Computed values

Within HISS, the oxygen vacancy with an added fluorine atom near the interface of Al₂O₃ deposited on In₀.₅Ga₀.₅As(110) (a-Al₂O₃ region, distance d = 0.3 Å from interface 1, Al₂O₃ on the top In₀.₅Ga₀.₅As(110) face) (remark: one site in one model; includes a wider rearrangement of the stack; not checked against measurements) is found to have a defect passivation energy with a reservoir of F₂ molecules and a mid-gap Fermi level in In₀.₅Ga₀.₅As (negative for an exothermic reaction) of -3.77 eV and a ΔEr of passivation by HF releasing 1/2 H₂ (ΔEr < 0 exothermic), EF = midgap of In₀.₅Ga₀.₅As of -0.73 eV.

an O vacancy with added 2 F near the interface of Al-doped HfO2/SiO2 on Si(001) (0.5 Å into the amorphous SiO2 from interface 2, the first interface of SiO2 with HfO2) was studied in DFT-HSE06 (remark: one site in one model; not checked against measurements), where its energy of passivation with F₂ molecules as the source or sink of atoms (EF midway between the Si VBM and CBM, negative if exothermic) equals -8.46 eV and its passivation reaction energy (negative if exothermic) from 2 HF, releasing H2 (Fermi level at mid-gap of Si) equals -2.65 eV.

Within HISS, an O vacancy with added F near the interface of amorphous Al2O3 on amorphous SiO2 (1.7 Å into the amorphous SiO2 from interface 1) (remark: one site in one model; not checked against measurements) is found to have a passivation reaction energy referenced to F₂ molecules, with the Fermi level at mid-gap of amorphous Al₂O₃ (negative = exothermic) of -5.86 eV and an energy of reaction for passivation from HF with 1/2 H₂ given off, Fermi energy at midgap of amorphous Al₂O₃ (negative = exothermic) of -2.82 eV.

a single oxygen vacancy with 2 extra F near the amorphous HfO₂/amorphous SiO₂ heterointerface (model 2) (in the amorphous HfO₂, 0.3 Å away from interface 1) was studied in HISS (remark: one site in one model; a lower structure may be missing; not checked against measurements), where its passivation reaction energy referenced to F₂ molecules, with the Fermi level at mid-gap of amorphous HfO₂ (negative = exothermic) equals -8.21 eV and its passivation reaction energy (negative if exothermic) from 2 HF, releasing H₂, Fermi level at mid-gap of amorphous HfO₂ equals -2.13 eV.

Within DFT-r2SCAN, an O vacancy with added F near the interface of Al2O3 on Ga-terminated GaAs(001) (0.1 Å into the amorphous Al2O3 from interface 1, the upper cation-terminated (001) face of GaAs against Al2O3) (remark: one site in one model; includes a wider rearrangement of the stack; a lower structure may be missing; not checked against measurements) is found to have a defect passivation energy with a reservoir of F₂ molecules and a mid-gap Fermi level in GaAs (negative for an exothermic reaction) of -3.81 eV and a ΔEr of passivation by HF releasing 1/2 H₂ (ΔEr < 0 exothermic), EF = midgap of GaAs of -0.99 eV.

an N DB (two Si backbonds) + F near the Si₂N₂O/Si(001) interface (in the amorphous Si₂N₂O, 3.2 Å away from interface 2) was studied in DFT-HSE06 (remark: one site in one model; the site was built around H, so may be tight; a lower structure may be missing; not checked against measurements), where its energy of passivation with F₂ molecules as the source or sink of atoms (EF midway between the Si VBM and CBM, negative if exothermic) equals -1.51 eV and its ΔE_pass (from HF, 1/2 H₂ released, EF at Si midgap, negative if exothermic) equals 1.40 eV.

Within DFT-HSE06, a near-interface V_O–F defect in the o-Hf₀.₅Zr₀.₅O₂(100)/a-SiO₂ stack (in the amorphous SiO₂, 5.7 Å away from interface 1) (remark: one site in one model; includes a wider rearrangement of the stack; not checked against measurements) is found to have a defect passivation reaction energy, F₂ molecule chemical-potential reference, exothermic negative, EF at midgap of orthorhombic Hf₀.₅Zr₀.₅O₂ of -4.08 eV and a passivation reaction energy (negative if exothermic) from HF, releasing 1/2 H2 (Fermi level at mid-gap of orthorhombic Hf0.5Zr0.5O2) of -1.17 eV.

Within DFT-r2SCAN, an O vacancy with added F near the interface of Al2O3 on 4H-SiC(0001) (0.8 Å into the amorphous Al2O3 from interface 1, the Si face, (0001), of 4H-SiC against Al2O3) (remark: one site in one model; includes a wider rearrangement of the stack; not checked against measurements) is found to have a ΔEr for passivation at EF = (Ec + Ev)/2 of 4H-SiC (atoms exchanged with F₂ molecules, negative = exothermic) of -5.45 eV and a reaction energy of passivation by HF with 1/2 H₂ released (negative if exothermic), EF at mid-gap of 4H-SiC of -2.63 eV.

the (V_O + F) complex near the SiO₂/Si₀.₂₅Ge₀.₇₅(001) interface, Si₀.₂₅Ge₀.₇₅ relaxed (in the amorphous SiO₂, 0.0 Å away from interface 1) was studied in DFT-HSE06 (remark: one site in one model; its depth differs with its charge; not checked against measurements), where its defect passivation energy with a reservoir of F₂ molecules and a mid-gap Fermi level in Si₀.₂₅Ge₀.₇₅ (negative for an exothermic reaction) equals -2.95 eV and its ΔEr of passivation by HF releasing 1/2 H₂ (ΔEr < 0 exothermic), EF = midgap of Si₀.₂₅Ge₀.₇₅ equals -0.04 eV.

Within HISS, V_O with added F near the a-HfO₂/a-Al₂O₃ interface (in the amorphous HfO₂, 1.9 Å away from interface 1) (remark: one site in one model; the defect moves or rebonds away from this site; a lower structure may be missing; a nearby site is lower; a lower state of another sort isn't counted; not checked against measurements) is found to have a passivation reaction energy referenced to F₂ molecules, with the Fermi level at mid-gap of amorphous HfO₂ (negative = exothermic) of -3.52 eV and an energy of reaction for passivation from HF with 1/2 H₂ given off, Fermi energy at midgap of amorphous HfO₂ (negative = exothermic) of -0.48 eV.

Within DFT-HSE06, a vacant O site with fluorine introduced, located close to where amorphous Al₂O₃ meets the (001) face of bixbyite In₂O₃ (in the amorphous Al₂O₃, 0.0 Å away from interface 2) (remark: one site in one model; includes a wider rearrangement of the stack; a lower structure may be missing; not checked against measurements) is found to have a reaction energy ΔE for passivation with a reservoir of F₂ molecules and the Fermi level in the middle of the bixbyite In₂O₃ band gap (exothermic if ΔE < 0) of -3.74 eV and a passivation reaction energy (negative if exothermic) from HF, releasing 1/2 H2 (Fermi level at mid-gap of bixbyite In2O3) of -0.84 eV.

a Ga dangling bond (backed by three N) with added F near the interface of SiO2 on GaN(1-100) (0.7 Å into the GaN from interface 2) was studied in HISS (remark: one site in one model; the site was built around H, so may be tight; a lower structure may be missing; not checked against measurements), where its defect passivation energy with a reservoir of F₂ molecules and a mid-gap Fermi level in GaN (negative for an exothermic reaction) equals -3.36 eV and its ΔEr of passivation by HF releasing 1/2 H₂ (ΔEr < 0 exothermic), EF = midgap of GaN equals -0.32 eV.

Within DFT-r2SCAN, V_O with added F near the a-La₂O₃/a-SiO₂ interface (in the amorphous La₂O₃, 0.5 Å away from interface 1) (remark: one site in one model; not checked against measurements) is found to have a passivation reaction energy referenced to F₂ molecules, with the Fermi level at mid-gap of amorphous La₂O₃ (negative = exothermic) of -5.73 eV and an energy of reaction for passivation from HF with 1/2 H₂ given off, Fermi energy at midgap of amorphous La₂O₃ (negative = exothermic) of -2.92 eV.

an O vacancy with added 2 F near the interface of Al2O3 on Si(001) (0.2 Å into the amorphous Al2O3 from interface 1, the upper (001) face of Si against Al2O3) was studied in DFT-HSE06 (remark: one site in one model; not checked against measurements), where its energy of passivation with F₂ molecules as the source or sink of atoms (EF midway between the Si VBM and CBM, negative if exothermic) equals -7.83 eV and its passivation reaction energy (negative if exothermic) from 2 HF, releasing H2 (Fermi level at mid-gap of Si) equals -2.02 eV.

a nitrogen dangling bond with three Ga neighbours plus an added F atom, near the interface of an Al₂SiO₅ on GaN(0001) stack (at a depth of 1.2 Å in GaN, measured from interface 2 between its N face (0001̄) and Al₂SiO₅) was studied in HISS (remark: one site in one model; the site was built around H, so may be tight; a lower structure may be missing; the passivant doesn't stay bonded at the defect; the defect moves or rebonds away from this site; its depth differs with its charge; not checked against measurements), where its defect passivation energy with a reservoir of F₂ molecules and a mid-gap Fermi level in GaN (negative for an exothermic reaction) equals -3.22 eV and its ΔEr of passivation by HF releasing 1/2 H₂ (ΔEr < 0 exothermic), EF = midgap of GaN equals -0.18 eV.

Within HISS, an interfacial N dangling bond backed by two Al and one Ga, with F added, in SiO₂ on the polar faces of Al₀.₂₅Ga₀.₇₅N (at a depth of 1.0 Å in Al₀.₂₅Ga₀.₇₅N, measured from interface 2 between its N face (0001̄) and SiO₂) (remark: one site in one model; the site was built around H, so may be tight; a lower structure may be missing; the passivant doesn't stay bonded at the defect; the defect moves or rebonds away from this site; not checked against measurements) is found to have a defect passivation energy with a reservoir of F₂ molecules and a mid-gap Fermi level in Al₀.₂₅Ga₀.₇₅N (negative for an exothermic reaction) of -1.27 eV and a ΔEr of passivation by HF releasing 1/2 H₂ (ΔEr < 0 exothermic), EF = midgap of Al₀.₂₅Ga₀.₇₅N of 1.77 eV.

Within DFT-r2SCAN, a Si dangling bond (backed by two Si and one Ge, a centre of the Pb family) with added F near the interface of SiO₂ on pseudomorphic Si₀.₇₅Ge₀.₂₅(001) with the in-plane lattice constant of Si (distance from interface 1 into the Si₀.₇₅Ge₀.₂₅: 0.9 Å) (remark: one site in one model; the site was built around H, so may be tight; a lower structure may be missing; not checked against measurements) is found to have a defect passivation energy with a reservoir of F₂ molecules and a mid-gap Fermi level in Si₀.₇₅Ge₀.₂₅ (negative for an exothermic reaction) of -4.90 eV and a ΔEr of passivation by HF releasing 1/2 H₂ (ΔEr < 0 exothermic), EF = midgap of Si₀.₇₅Ge₀.₂₅ of -2.09 eV.

Within HISS, the F-decorated dangling bond on an N atom bonded to two Ga and one Al near the interface between Al₂O₃ and the Al₀.₂₅Ga₀.₇₅N(0001) substrate (at a depth of 1.3 Å in Al₀.₂₅Ga₀.₇₅N, measured from interface 2 between its N face (0001̄) and Al₂O₃) (remark: one site in one model; the site was built around H, so may be tight; a lower structure may be missing; the passivant doesn't stay bonded at the defect; the defect moves or rebonds away from this site; not checked against measurements) is found to have a defect passivation energy with a reservoir of F₂ molecules and a mid-gap Fermi level in Al₀.₂₅Ga₀.₇₅N (negative for an exothermic reaction) of -2.11 eV and a ΔEr of passivation by HF releasing 1/2 H₂ (ΔEr < 0 exothermic), EF = midgap of Al₀.₂₅Ga₀.₇₅N of 0.93 eV.

Within DFT-r2SCAN, substitutional nitrogen (N_O) with additional fluorine near the a-SiO₂/a-InGaZnO₄ heterointerface (in the amorphous InGaZnO₄, 6.5 Å away from interface 1) (remark: one site in one model; includes a wider rearrangement of the stack; a lower state of another sort isn't counted; an unsure charge correction; not checked against measurements) is found to have a passivation reaction energy referenced to F₂ molecules, with the Fermi level at mid-gap of amorphous InGaZnO₄ (negative = exothermic) of -2.70 eV and an energy of reaction for passivation from HF with 1/2 H₂ given off, Fermi energy at midgap of amorphous InGaZnO₄ (negative = exothermic) of 0.12 eV.

the fluorine–nitrogen-vacancy complex in the vicinity of the Si(001)–Si₃N₄ interface (in the amorphous Si₃N₄, 2.1 Å away from interface 1) was studied in DFT-r2SCAN (remark: one site in one model; includes a wider rearrangement of the stack; the defect moves or rebonds away from this site; not checked against measurements), where its energy of passivation with F₂ molecules as the source or sink of atoms (EF midway between the Si VBM and CBM, negative if exothermic) equals -6.95 eV and its ΔE_pass (from HF, 1/2 H₂ released, EF at Si midgap, negative if exothermic) equals -4.13 eV.

a nitrogen dangling bond with three Ga neighbours plus an added F atom, near the interface of Si₃N₄ grown on the polar faces of Al₀.₂₅Ga₀.₇₅N (at a depth of 1.0 Å in Al₀.₂₅Ga₀.₇₅N, measured from interface 2 between its N face (0001̄) and Si₃N₄) was studied in DFT-r2SCAN (remark: one site in one model; the site was built around H, so may be tight; a lower structure may be missing; the passivant doesn't stay bonded at the defect; the defect moves or rebonds away from this site; its depth differs with its charge; not checked against measurements), where its defect passivation energy with a reservoir of F₂ molecules and a mid-gap Fermi level in Al₀.₂₅Ga₀.₇₅N (negative for an exothermic reaction) equals -1.90 eV and its ΔEr of passivation by HF releasing 1/2 H₂ (ΔEr < 0 exothermic), EF = midgap of Al₀.₂₅Ga₀.₇₅N equals 0.91 eV.

Within r²SCAN+rVV10, an S vacancy with added 2 F near the interface of amorphous Al2O3 on monolayer MoS2 (1.5 Å into the monolayer MoS2 from interface 1) (remark: one site in one model; includes a wider rearrangement of the stack; its depth differs with its charge; not checked against measurements) is found to have an energy of the passivation reaction with F₂ molecules as the atom reservoir, Fermi level at the mid-gap of monolayer MoS₂, exothermic < 0 of -6.66 eV and a passivation reaction energy (negative if exothermic) from 2 HF, releasing H2 (Fermi level at mid-gap of monolayer MoS2) of -1.04 eV.